r2SCAN run on tetragonal scheelite BVO (I41/a), +1.6% biaxial strain in the (001) plane, other dimensions held finished: calculated band gap = 2.5 eV
r2SCAN run on orthorhombic SrAg2SiTe4 (I222) finished: lattice constant a = 7.512 Å, lattice constant b = 7.763 Å, lattice constant c = 8.527 Å, density = 5.622 g/cm³, mean distance to the nearest neighbour = 2.701 Å
LDA run on tetragonal MgScIn6 intermetallic (P4/mmm) finished: density of states within about 0.2 eV of the Fermi level = 0.594 states/eV per atom
SevenNet-0 (machine-learned potential) run on monoclinic Cu2CrSe4 (copper chromium selenide) (C2) (remark: doubtful: it includes the strain energy of another functional's geometry) finished: energy relative to the I-42m order = 69.98 meV/atom
HSE06 run on trigonal Ta3Mn8Mg intermetallic (P3m1), on the lattice of Ta3Mn8Zn finished: calculated band gap = 0.0 eV
evGW@r2SCAN run on tetragonal Rb4HfO4 (rubidium hafnium oxide) (I-42m) finished: calculated band gap = 4.8 eV
HSE06 run on tetragonal RuNi3Al4 intermetallic (P4/mmm) finished: elastic constant C33 = 274.9 GPa, elastic constant C44 = 127.9 GPa, Poisson's ratio (Hill average) = 0.269, longitudinal speed of sound in a polycrystal = 6.974 km/s, transverse speed of sound in a polycrystal = 3.919 km/s, elastic Debye temperature = 565.3 K
r2SCAN run on orthorhombic Mg8SeTe7 (Pmm2), +3% uniaxial strain along [010] finished: hole mass (harmonic mean over directions) = 0.492 m_e, energy relative to the unstrained cell = 3.407 meV/atom, uniaxial stress, positive in tension = 1.098 GPa
r2SCAN run on tetragonal Li5PTe (P4/mmm) finished: elastic constant C13 = 21.74 GPa, elastic constant C33 = 62.07 GPa, elastic constant C44 = 43.81 GPa, Poisson's ratio (Hill average) = 0.166, longitudinal speed of sound in a polycrystal = 5.300 km/s, transverse speed of sound in a polycrystal = 3.355 km/s
r2SCAN run on SiO2 (P6322), -3% uniaxial strain along [1-100] finished: uniaxial stress, positive in tension = -2.208 GPa
BEEF-vdW run on Co2MgSi (Fm-3m) finished: elastic constant C44 = 102.0 GPa, Poisson's ratio (Hill average) = 0.273, longitudinal speed of sound in a polycrystal = 6.808 km/s, transverse speed of sound in a polycrystal = 3.807 km/s, elastic Debye temperature = 556.5 K
MACE-MPA-0 (machine-learned potential) run on trigonal Mn6CN2 (P-31m), at 10 GPa finished: volume = 9 Å³ per atom
r2SCAN run on sigma-phase Ta2Al, +1% uniaxial strain along [100] finished: density of states within about 0.4 eV of the Fermi level = 0.579 states/eV per atom, energy relative to the unstrained cell = 1.477 meV/atom, uniaxial stress, positive in tension = 2.852 GPa
r2SCAN run on orthorhombic CaPbCu4O6 (calcium lead copper oxide) (Pmm2) finished: volume = 13 Å³ per atom
PBEsol run on monoclinic Ir2Rh3Pt2 intermetallic (C2/m) finished: formation energy = 0.0 eV per atom
PBEsol+U run on rhombohedral KHgN3O6 (R3) finished: hole mass (harmonic mean over directions) = 1.414 m_e